First-principles data

Task: estimate the r2SCAN meta-GGA result for an O atom (bonded to 1 In and 2 Ga; 3.35 Å from the defect) at interstitial H (charge +1; as a hydroxyl; nearest metals Ga at 2.4 Å, In at 2.8 Å, Ga at 2.8 Å, In at 3.0 Å and Ga at 3.1 Å) in amorphous In-Ga oxide (In:Ga = 1:2) (remark: not checked against measurements; a learned potential made the glass; without the cell's charged background, about 0.2 eV higher per unit of positive charge; with the core hole its sign may differ).
Answer: initial-state O 1s core-level binding energy shift relative to the O average in the defect-free film 0.21 eV and ΔE_B(O 1s, initial state) with respect to the same site in the defect-free cell 0.02 eV

Q: What does r2SCAN meta-GGA give for an O atom (bonded to 3 Ga; 3.11 Å from the defect) at interstitial H (charge +1; as a hydroxyl; nearest metals Ga at 2.4 Å, Ga at 2.5 Å, Ga at 2.9 Å, Ga at 3.0 Å and Ga at 3.0 Å) in amorphous gallium-zinc oxide (5:1 Ga:Zn) (remark: not checked against measurements; a learned potential made the glass; without the cell's charged background, about 0.2 eV higher per unit of positive charge; with the core hole its sign may differ)?
A: The initial-state O 1s core-level binding energy shift relative to the O average in the defect-free film is -0.63 eV and the ΔE_B(O 1s, initial state) with respect to the same site in the defect-free cell is -0.27 eV.

Task: estimate the r2SCAN meta-GGA result for an O atom (neighbours In at 2.05 Å (which has 4 O), In at 2.28 Å (6 O), In at 2.29 Å (6 O), In at 2.56 Å (7 O); 3.61 Å from the defect) at an O vacancy holding two H (charge 0; as two H on metals; the missing O was bonded to 3 In and 1 Ga; nearest metals In at 1.9 Å, In at 2.1 Å, Ga at 2.4 Å, In at 2.5 Å and In at 3.9 Å) in amorphous indium-gallium oxide (1:1 In:Ga) (remark: not checked against measurements; a learned potential made the glass; with the core hole its sign may differ).
Answer: initial-state O 1s core-level binding energy shift relative to the O average in the defect-free film 0.00 eV and ΔE_B(O 1s, initial state) with respect to the same site in the defect-free cell 0.43 eV

Task: estimate the r2SCAN meta-GGA result for an O atom (bonded to 2 In and 1 Ga; 3.38 Å from the defect) at an O vacancy holding two H (charge 0; as two H on metals; the missing O was bonded to 3 In and 1 Ga; nearest metals Ga at 1.9 Å, In at 2.3 Å, In at 2.4 Å, In at 2.8 Å and Zn at 3.3 Å) in a-InGaZnO₄ at a low density of 5.53 g/cm³ (remark: not checked against measurements; a learned potential made the glass; includes a lasting rearrangement of the glass; with the core hole its sign may differ).
Answer: initial-state O 1s core-level binding energy shift relative to the O average in the defect-free film -0.19 eV and ΔE_B(O 1s, initial state) with respect to the same site in the defect-free cell 0.05 eV

Task: estimate the r2SCAN meta-GGA result for an O atom (neighbours Ga at 1.79 Å (which has 4 O), Ga at 1.82 Å (4 O), Zn at 2.10 Å (5 O); 3.01 Å from the defect) at an O vacancy (charge +2; the missing O was bonded to 3 Ga; nearest metals Ga at 2.0 Å, Ga at 2.5 Å, Ga at 3.1 Å, Ga at 3.5 Å and Ga at 3.5 Å) in amorphous gallium-zinc oxide (2:1 Ga:Zn) (remark: not checked against measurements; a learned potential made the glass; without the cell's charged background, about 0.2 eV higher per unit of positive charge; with the core hole its sign may differ).
Answer: initial-state O 1s core-level binding energy shift relative to the O average in the defect-free film -0.20 eV and ΔE_B(O 1s, initial state) with respect to the same site in the defect-free cell -0.31 eV

Task: estimate the r2SCAN meta-GGA result for an O atom (bonded to 3 Ga; 3.73 Å from the defect) at an O vacancy (charge +2; the missing O was bonded to 4 Ga; nearest metals Ga at 2.2 Å, Ga at 2.3 Å, Ga at 3.1 Å, Ga at 3.1 Å and Ga at 3.1 Å) in amorphous indium-gallium oxide (1:5 In:Ga) (remark: not checked against measurements; a learned potential made the glass; includes a lasting rearrangement of the glass; without the cell's charged background, about 0.2 eV higher per unit of positive charge; with the core hole its sign may differ).
Answer: initial-state O 1s core-level binding energy shift relative to the O average in the defect-free film -0.38 eV and ΔE_B(O 1s, initial state) with respect to the same site in the defect-free cell -0.16 eV

Q: What does r2SCAN meta-GGA give for an O atom (bonded to 2 In and 2 Zn; 3.29 Å from the defect) at interstitial H (charge +1; as a hydroxyl; nearest metals Zn at 2.3 Å, Zn at 2.5 Å, Zn at 2.5 Å, Zn at 2.6 Å and Ga at 2.8 Å) in amorphous In-Ga-Zn oxide (In:Ga:Zn = 2:1:3) (remark: not checked against measurements; a learned potential made the glass; without the cell's charged background, about 0.2 eV higher per unit of positive charge; with the core hole its sign may differ)?
A: The initial-state O 1s core-level binding energy shift relative to the O average in the defect-free film is 0.06 eV and the ΔE_B(O 1s, initial state) with respect to the same site in the defect-free cell is 0.18 eV.

Q: What does r2SCAN meta-GGA give for an O atom (bonded to 3 In and 1 Zn; 3.23 Å from the defect) at an O vacancy holding one H (charge -1; as H on metal; the missing O was bonded to 4 Zn; nearest metals Zn at 1.8 Å, Zn at 1.9 Å, Zn at 2.1 Å, Zn at 2.1 Å and Ga at 3.5 Å) in amorphous In-Ga-Zn-O (In:Ga:Zn = 5:1:6) (remark: not checked against measurements; a learned potential made the glass; it may ionize in a larger cell; metals trap two of the electrons, and in HSE06 such forms are almost never as stable as charge +1; without the cell's charged background, about 0.2 eV higher per unit of positive charge; with the core hole its sign may differ)?
A: The initial-state O 1s core-level binding energy shift relative to the O average in the defect-free film is -0.10 eV and the ΔE_B(O 1s, initial state) with respect to the same site in the defect-free cell is -0.25 eV.

Task: estimate the r2SCAN meta-GGA result for an O atom (bonded to 1 In and 2 Zn; 2.96 Å from the defect) at an O vacancy (charge +2; the missing O was bonded to 4 In; nearest metals In at 2.6 Å, In at 2.7 Å, In at 2.7 Å, In at 2.8 Å and Zn at 3.4 Å) in amorphous indium-zinc oxide (1:1 In:Zn) (remark: not checked against measurements; a learned potential made the glass; includes a lasting rearrangement of the glass; without the cell's charged background, about 0.2 eV higher per unit of positive charge; with the core hole its sign may differ).
Answer: initial-state O 1s core-level binding energy shift relative to the O average in the defect-free film 0.26 eV and ΔE_B(O 1s, initial state) with respect to the same site in the defect-free cell 0.32 eV

Task: estimate the r2SCAN meta-GGA result for an O atom (bonded to 3 In and 1 Zn; 3.09 Å from the defect) at interstitial H (charge -1; as H on metal; nearest metals In at 1.9 Å, In at 2.0 Å, Zn at 2.9 Å, In at 3.1 Å and In at 3.1 Å) in amorphous indium-zinc oxide (2:1 In:Zn) (remark: not checked against measurements; a learned potential made the glass; usually not the lowest form at this charge; without the cell's charged background, about 0.2 eV higher per unit of positive charge; with the core hole its sign may differ).
Answer: initial-state O 1s core-level binding energy shift relative to the O average in the defect-free film 0.25 eV and ΔE_B(O 1s, initial state) with respect to the same site in the defect-free cell 0.27 eV

Q: What does r2SCAN meta-GGA give for an O atom (bonded to 3 In and 1 Ga; 2.57 Å from the defect) at interstitial H (charge -1; as H on metal; nearest metals Ga at 1.6 Å, In at 2.8 Å, In at 3.1 Å, In at 3.3 Å and Ga at 3.3 Å) in amorphous In-Ga-Zn oxide (In:Ga:Zn = 4:1:1) (remark: not checked against measurements; a learned potential made the glass; usually not the lowest form at this charge; without the cell's charged background, about 0.2 eV higher per unit of positive charge; with the core hole its sign may differ)?
A: The initial-state O 1s core-level binding energy shift relative to the O average in the defect-free film is -0.35 eV and the ΔE_B(O 1s, initial state) with respect to the same site in the defect-free cell is -0.60 eV.

Task: estimate the r2SCAN meta-GGA result for an O atom (bonded to 2 In and 2 Ga; 2.92 Å from the defect) at an O vacancy holding one H (charge +1; as H on metal; the missing O was bonded to 1 In, 1 Ga and 1 Zn; nearest metals Zn at 2.0 Å, Ga at 2.0 Å, In at 2.9 Å, Ga at 3.1 Å and Ga at 3.2 Å) in amorphous In-Ga-Zn-O (In:Ga:Zn = 1:2:1) (remark: not checked against measurements; a learned potential made the glass; without the cell's charged background, about 0.2 eV higher per unit of positive charge; with the core hole its sign may differ).
Answer: initial-state O 1s core-level binding energy shift relative to the O average in the defect-free film 0.28 eV and ΔE_B(O 1s, initial state) with respect to the same site in the defect-free cell 0.09 eV

Task: estimate the r2SCAN meta-GGA result for an O atom (bonded to 1 In, 1 Ga and 1 Zn; 1.80 Å from the defect) at interstitial H (charge +1; as a hydroxyl; nearest metals Zn at 2.3 Å, In at 2.6 Å, Ga at 2.8 Å, Zn at 2.9 Å and Ga at 2.9 Å) in amorphous In-Ga-Zn-O (In:Ga:Zn = 1:3:2) (remark: not checked against measurements; a learned potential made the glass; includes a lasting rearrangement of the glass; without the cell's charged background, about 0.2 eV higher per unit of positive charge; with the core hole its sign may differ).
Answer: initial-state O 1s core-level binding energy shift relative to the O average in the defect-free film -0.10 eV and ΔE_B(O 1s, initial state) with respect to the same site in the defect-free cell 0.12 eV

Q: What does r2SCAN meta-GGA give for an O atom (neighbours Ga at 1.87 Å (which has 4 O), Ga at 1.88 Å (4 O), Ga at 1.92 Å (4 O); 2.56 Å from the defect) at an O vacancy holding one H (charge +1; as H on metal; the missing O was bonded to 3 Ga; nearest metals Ga at 1.9 Å, Ga at 2.2 Å, Ga at 2.6 Å, Ga at 2.7 Å and Ga at 2.9 Å) in amorphous form of Ga₂O₃ (remark: not checked against measurements; a learned potential made the glass; without the cell's charged background, about 0.2 eV higher per unit of positive charge; with the core hole its sign may differ)?
A: The initial-state O 1s core-level binding energy shift relative to the O average in the defect-free film is 0.91 eV and the ΔE_B(O 1s, initial state) with respect to the same site in the defect-free cell is 0.61 eV.

Task: estimate the r2SCAN meta-GGA result for an O atom (bonded to 1 In and 2 Ga; 3.28 Å from the defect) at an O vacancy (charge 0; the missing O was bonded to 1 In and 2 Ga; nearest metals Ga at 1.6 Å, In at 1.7 Å, Ga at 2.8 Å, Ga at 3.2 Å and Ga at 3.6 Å) in amorphous In-Ga-Zn-O (In:Ga:Zn = 2:3:1) (remark: not checked against measurements; a learned potential made the glass; includes a lasting rearrangement of the glass; with the core hole its sign may differ).
Answer: initial-state O 1s core-level binding energy shift relative to the O average in the defect-free film 0.41 eV and ΔE_B(O 1s, initial state) with respect to the same site in the defect-free cell 0.44 eV

Q: What does r2SCAN meta-GGA give for an O atom (bonded to 2 In and 1 Ga; 2.80 Å from the defect) at an O vacancy holding one H (charge +1; as H on metal; the missing O was bonded to 2 In and 1 Ga; nearest metals Ga at 1.9 Å, In at 2.3 Å, In at 2.6 Å, In at 3.2 Å and In at 3.4 Å) in amorphous indium-gallium oxide (2:1 In:Ga) (remark: not checked against measurements; a learned potential made the glass; without the cell's charged background, about 0.2 eV higher per unit of positive charge; with the core hole its sign may differ)?
A: The initial-state O 1s core-level binding energy shift relative to the O average in the defect-free film is -0.14 eV and the ΔE_B(O 1s, initial state) with respect to the same site in the defect-free cell is 0.20 eV.

Q: What does r2SCAN meta-GGA give for an O atom (bonded to 2 In and 2 Ga; 3.11 Å from the defect) at an O vacancy holding one H (charge -1; as H on metal; the missing O was bonded to 1 In, 1 Ga and 1 Zn; nearest metals Zn at 1.9 Å, Ga at 1.9 Å, In at 2.2 Å, Ga at 3.2 Å and In at 3.7 Å) in amorphous In-Ga-Zn oxide (In:Ga:Zn = 3:2:1) (remark: not checked against measurements; a learned potential made the glass; metals trap two of the electrons, and in HSE06 such forms are almost never as stable as charge +1; without the cell's charged background, about 0.2 eV higher per unit of positive charge; with the core hole its sign may differ)?
A: The initial-state O 1s core-level binding energy shift relative to the O average in the defect-free film is 0.20 eV and the ΔE_B(O 1s, initial state) with respect to the same site in the defect-free cell is -0.17 eV.

Q: What does r2SCAN meta-GGA give for an O atom (bonded to 4 Zn; 3.70 Å from the defect) at interstitial H (charge +1; as a hydroxyl; nearest metals Zn at 2.3 Å, Zn at 2.4 Å, Zn at 2.4 Å, Ga at 2.6 Å and Zn at 3.1 Å) in amorphous gallium-zinc oxide (1:5 Ga:Zn) (remark: not checked against measurements; a learned potential made the glass; includes a lasting rearrangement of the glass; without the cell's charged background, about 0.2 eV higher per unit of positive charge; with the core hole its sign may differ)?
A: The initial-state O 1s core-level binding energy shift relative to the O average in the defect-free film is -0.20 eV and the ΔE_B(O 1s, initial state) with respect to the same site in the defect-free cell is 0.15 eV.

Task: estimate the r2SCAN meta-GGA result for an O atom (bonded to 1 In and 3 Zn; 3.16 Å from the defect) at an O vacancy holding one H (charge -1; as H on metal; the missing O was bonded to 4 Zn; nearest metals Zn at 1.6 Å, Zn at 1.6 Å, Zn at 1.8 Å, Zn at 2.1 Å and Zn at 3.3 Å) in amorphous indium-zinc oxide (1:2 In:Zn) (remark: not checked against measurements; a learned potential made the glass; it may ionize in a larger cell; metals trap two of the electrons, and in HSE06 such forms are almost never as stable as charge +1; without the cell's charged background, about 0.2 eV higher per unit of positive charge; with the core hole its sign may differ).
Answer: initial-state O 1s core-level binding energy shift relative to the O average in the defect-free film 0.17 eV and ΔE_B(O 1s, initial state) with respect to the same site in the defect-free cell -0.08 eV

Q: What does r2SCAN meta-GGA give for an O atom (bonded to 2 In and 2 Zn; 2.48 Å from the defect) at interstitial H (charge -1; as H on metal; nearest metals In at 1.9 Å, In at 2.0 Å, In at 2.9 Å, Zn at 3.1 Å and Zn at 3.4 Å) in amorphous indium-zinc oxide (5:1 In:Zn) (remark: not checked against measurements; a learned potential made the glass; usually not the lowest form at this charge; without the cell's charged background, about 0.2 eV higher per unit of positive charge; with the core hole its sign may differ)?
A: The initial-state O 1s core-level binding energy shift relative to the O average in the defect-free film is -0.23 eV and the ΔE_B(O 1s, initial state) with respect to the same site in the defect-free cell is -0.18 eV.

Task: estimate the r2SCAN meta-GGA result for an O atom (bonded to 1 Ga and 2 Zn; 3.15 Å from the defect) at an O vacancy (charge +2; the missing O was bonded to 1 Ga and 2 Zn; nearest metals Zn at 2.0 Å, Ga at 2.0 Å, Zn at 2.2 Å, Ga at 3.2 Å and Zn at 3.2 Å) in amorphous gallium-zinc oxide (1:2 Ga:Zn) (remark: not checked against measurements; a learned potential made the glass; includes a lasting rearrangement of the glass; without the cell's charged background, about 0.2 eV higher per unit of positive charge; with the core hole its sign may differ).
Answer: initial-state O 1s core-level binding energy shift relative to the O average in the defect-free film -0.18 eV and ΔE_B(O 1s, initial state) with respect to the same site in the defect-free cell 0.13 eV

Q: What does r2SCAN meta-GGA give for interstitial H (charge +1) in amorphous In-Ga-Zn-O (In:Ga:Zn = 4:2:3) (remark: not checked against measurements; a learned potential made the glass; without the cell's charged background, about 0.2 eV higher per unit of positive charge; with the core hole its sign may differ; some sites aren't minima in HSE06; some sites include a lasting rearrangement of the glass)?
A: The mean of 24 per-site averages of the initial-state O 1s XPS binding energy shift for non-hydroxyl oxygen within 4 Å of the defect, with respect to the same atoms in its absence is 0.09 eV, the initial-state O 1s binding energy shift (averaged over non-hydroxyl O within 4 Å of the defect, relative to the same atoms in the defect-free structure, minimum of 24 sites) is -0.10 eV and the O 1s core-level shift ΔE_B in the initial-state approximation, averaged over O within 4 Å of the defect excluding hydroxyl groups and referenced to those atoms without the defect (highest value among 24 sites) is 0.22 eV.

Q: What does r2SCAN meta-GGA give for an O atom (of a hydroxyl; neighbours Ga at 1.85 Å (which has 4 O), Ga at 2.10 Å (5 O), In at 2.37 Å (5 O); H at 1.014 Å; 1.01 Å from the defect) at interstitial H (charge -1; as a hydroxyl; nearest metals Ga at 2.2 Å, Ga at 2.7 Å, Ga at 2.7 Å, Ga at 2.8 Å and In at 3.0 Å) in amorphous In-Ga-Zn-O (In:Ga:Zn = 1:4:1) (remark: not checked against measurements; a learned potential made the glass; metals trap two of the electrons, and in HSE06 such forms are almost never as stable as charge +1; includes a lasting rearrangement of the glass; without the cell's charged background, about 0.2 eV higher per unit of positive charge; with the core hole its sign may differ)?
A: The initial-state O 1s core-level binding energy shift relative to the O average in the defect-free film is 0.22 eV and the ΔE_B(O 1s, initial state) with respect to the same site in the defect-free cell is 0.65 eV.

Task: estimate the r2SCAN meta-GGA result for an O atom (bonded to 3 In; 3.62 Å from the defect) at interstitial H (charge -1; as H on metal; nearest metals In at 1.9 Å, In at 2.0 Å, In at 2.9 Å, In at 3.3 Å and In at 3.4 Å) in amorphous In2O3 (remark: not checked against measurements; a learned potential made the glass; the structure isn't a minimum in HSE06; usually not the lowest form at this charge; without the cell's charged background, about 0.2 eV higher per unit of positive charge; with the core hole its sign may differ).
Answer: initial-state O 1s core-level binding energy shift relative to the O average in the defect-free film -0.07 eV and ΔE_B(O 1s, initial state) with respect to the same site in the defect-free cell -0.11 eV